Simulation summary

compound; symmetry; method; colour CIELAB (L*); colour CIELAB (a*); colour CIELAB (b*); colour CIELAB (C*)
tetragonal ZnAuIrTi; #99; DFT (r2SCAN); 78; 2; 2; 3
hexagonal Pb3Zr5O; #193; DFT (r2SCAN); 74; 1; -1; 2
ScMg2Au8; C2/m; DFT (r2SCAN); 84; 1; 8; 8
rhombohedral Ni12SrB6; #166; DFT (r2SCAN); 79; 1; 6; 6
monoclinic ZnTi3C; #12; DFT (r2SCAN); 75; 0.00; 4; 4
cubic Ir7Lu4Ge6; #229; DFT (r2SCAN); 75; 0.00; -3; 3
monoclinic ordered SrIn0.5Al1.5; #8; DFT (r2SCAN); 82; -3; 0.00; 3
LaZr4S8; R-3m; DFT (r2SCAN); 57; -4; -18; 18
monoclinic CuMg2Ge2; #12; DFT (r2SCAN); 78; 0.00; -7; 7
Y2Ir2Al3; C2/m; DFT (r2SCAN); 74; 3; 5; 6
monoclinic C8H7Cl4N2O2; #11; r2SCAN+rVV10; 42; -3; -7; 8
rhombohedral AlIr3Y2; #166; DFT (r2SCAN); 77; 0.00; -2; 2
Ni4Zn3; R-3; DFT (r2SCAN); 81; -1; 12; 12
Zr4PtC2; Cmcm; DFT (r2SCAN); 72; 1; 9; 9
tetragonal ScGeTe; #129; DFT (r2SCAN); 70; 0.00; -4; 4
orthorhombic RhMn5; #65; DFT (r2SCAN); 79; 0.00; 1; 1
orthorhombic Ga4AuCa; #63; DFT (r2SCAN); 86; 0.00; 2; 2
rhombohedral PrCeN2; #166; DFT (r2SCAN); 58; 14; 2; 14
tetragonal AlPtTa; #107; DFT (r2SCAN); 78; 2; 4; 4
Li2Au5Cd; I4/mmm; DFT (r2SCAN); 87; 7; 10; 12
tetragonal BiSn3Sc2; #141; DFT (r2SCAN); 80; 4; 0.00; 4
orthorhombic Sn5La2Ca; #63; DFT (r2SCAN); 80; 1; 3; 3
Mg4ZnSn3; P4/mmm; DFT (r2SCAN); 91; 0.00; -3; 3
orthorhombic Tl5Nd3; #63; DFT (r2SCAN); 79; 1; 0.00; 1